DFT results

Within ωB97X-D3(BJ), the gas-phase formation of MoO2ClF and BCl2F from MoO2F2 and BCl3 via ligand exchange is found to have a distance between the Mo and F atoms of the reacting bond in the first reactant of 1.84 Å, a Mayer bond order in reactant 1 of the Mo–F bond involved in the reaction of 0.82, a first reactant's Hirshfeld charge on molybdenum of 1.10 e, a length of the reacting B–Cl bond in the second reactant of 1.74 Å, a B–Cl Mayer bond order in the second reactant (reacting bond) of 1.33 and a q(B) (Hirshfeld, second reactant) of 0.16 e.
Within ωB97X-D3(BJ), the post-reaction complex of the ligand exchange MoO2F2 + SiH(CH3)3 → MoH(O)2F + SiF(CH3)3 in the gas phase (multiplicity: singlet) is found to have an interatomic distance R(Mo-F) for the bond cleaved during the reaction of 2.44 Å, a Mo-F Mayer bond order (bond broken by the reaction) of 0.15, an interatomic distance R(Si-H) for the bond cleaved during the reaction of 4.01 Å, a Si-H Mayer bond order (bond broken by the reaction) of 0.00, a r(Mo–H) for the bond made in the reaction of 1.70 Å and a Mayer bond order of the Mo–H bond formed in the reaction of 0.95.